{"formula": "LiSc2O3", "sg": "Cmmm", "xc": "r2SCAN", "compression modulus [GPa]": 175}